First-principles data

| formula | space group | method | result |
|---|---|---|---|
| Tl2CuPdCl6 (thallium copper palladium chloride) | I4/mmm, #139 | DFT-r2SCAN | site moments (Cu) -0.04 μB; site moments (Pd) 0.41 μB |
| YGe (yttrium germanide) | I4_1/amd, #141 | DFT-r2SCAN | unscreened plasma energy of free electrons 2.85 eV; least unscreened plasma energy over polarisations 2.32 eV; lowest plasmon 15.19 eV; sunlight absorbed by an opaque piece 51 %; daylight through a 10 nm film 27 %; width of hyperbolic range 0.00 eV |
| La-Zn compound La6Zn5 | Immm, #71 | DFT-r2SCAN | states at the Fermi level per eV per atom of its element (La 5d) 1.49; states at the Fermi level per eV per atom of its element (La 4f) 0.12; states at the Fermi level per eV per atom of its element (Zn 3d) 0.022 |
| cubic perovskite BaOsO3 | - | DFT-r2SCAN | field gradient Vzz (Ba) -1.05 ×10²¹ V/m²; field gradient's asymmetry (Ba) 0.00; quadrupole coupling size (Ba) 6.01 MHz; highest NQR line (Ba) 3.00 MHz; field gradient Vzz (O) 12.0 ×10²¹ V/m²; field gradient's asymmetry (O) 0.03 |
| Zn-Ga-Sn compound Zn11GaSn | C2/m, #12 | DFT-r2SCAN | electrons per atom (filled shells, Zn 3d) 10; band centre from the Fermi level (filled shells, Zn 3d) -7.93 eV; electrons per atom (filled shells, Ga 4s) 1.6; band centre from the Fermi level (filled shells, Ga 4s) -7.06 eV; electrons per atom (filled shells, Ga 4p) 3.4; band centre from the Fermi level (filled shells, Ga 4p) -4.35 eV |
| Cs4AgI3 (cesium silver iodide) | Cmmm, #65 | r²SCAN+rVV10 | mean Bader basin volume (Cs) 43.3 Å³; mean Bader basin volume (Ag) 59.0 Å³; mean Bader basin volume (I) 64.2 Å³ |
| Sr6YFe(BO3)6 | R-3 | r²SCAN+U | hole mass (in the ab plane) 15 m_e; hole mass (along c) 7.2 m_e |
| Ca-Ag-Sn compound CaAg2Sn2 | C2/m, #12 | DFT-r2SCAN | mean interband ε2 from 800 to 2500 nm 17 |